First-principles data

orthorhombic AlH3 [Pnnm, no. 58] (-4.5% biaxial strain in the (010) plane, other dimensions held) was studied in DFT-PBEsol, where its mean NN distance equals 1.681 Å, its shortest bond length from Al to its first coordination sphere equals 1.647 Å and its longest Al bond length in the first coordination shell equals 1.773 Å.